Calculated properties

formula; space group; system; method; result; observed
KTaO3; Pm-3m; -; PBEsol; electron effective mass 0.38 electron masses; electron mass 0.69 m_e (perovskite)
HfZrO4; Pc, No. 7; (001) plane strained biaxially by -0.5%; PET-MAD-S 1.6 (machine-learned potential); "energy relative to the unstrained cell 0.823 meV/atom; mean in-plane stress, positive in tension -2.360 GPa"; -
TiIrSi; Pnma; +2.4% uniaxial strain along [010]; PBEsol; "density of states within about 0.4 eV of the Fermi level 0.649 states/eV per atom; energy relative to the unstrained cell 5.886 meV/atom; uniaxial stress, positive in tension 5.642 GPa"; -
SnGeSSe; Pm, No. 6; -; rev-vdW-DF2; hole mass (harmonic mean over directions) 0.528 m_e; -